crystal, space group, system, method, volume per atom [Å3/atom]
SnZnSe2, P3m1, at 2 GPa, rev-vdW-DF2, 26.2